Computed values

an NbOI2-type monolayer of TiOI2, uniform polarization reversal at fixed lattice, s is the path length over all atoms; r²SCAN+rVV10 (remark: not checked against measurements); energy relative to the initial state at s = 0.07 Å: 6.5 meV per 8-atom cell; energy relative to the initial state at s = 0.14 Å: 40.1 meV per 8-atom cell; energy relative to the initial state at s = 0.23 Å: 96.6 meV per 8-atom cell; energy relative to the initial state at s = 0.37 Å: 16.2 meV per 8-atom cell; energy relative to the initial state at s = 0.46 Å: 4.1 meV per 8-atom cell